{"compound": "the reaction Al(CH3)2* → Al(CH3)* + CH3* on Al/Co-terminated CoAl(110) precovered with 14.3 Al per nm²", "system": "0.91 nm² cell", "method": "r2SCAN+rVV10//rev-vdW-DF2", "remark": "the same calculation in rev-vdW-DF2 missed its lab check on clean surfaces' barriers; no saddle, as the path falls straight to the products; the slab's lower magnetic state isn't used; the top lies below the separated reactants or products", "maximum energy along the proposed path relative to the separately adsorbed products [eV]": 1.03}